C7H4BrNSe (P21) was studied in r2SCAN+D3(BJ)-ATM, where its formation energy equals 0.07 eV per atom.

tetragonal SrCaHf2O6 (I-42m) was studied in r2SCAN+rVV10 (remark: doubtful: it includes the strain energy of another functional's geometry), where its formation energy equals -3.77 eV per atom.

pyrite-type silica was studied in RPA@r2SCAN, where its formation energy equals -2.56 eV per atom. Experimentally, SiO2 (alpha quartz, P3121) has a formation enthalpy of -910.94 kJ/mol.

Within PET-OMat-S (machine-learned potential), tetragonal GdNiPb2 (P4/nmm) is found to have a formation energy of -0.31 eV per atom.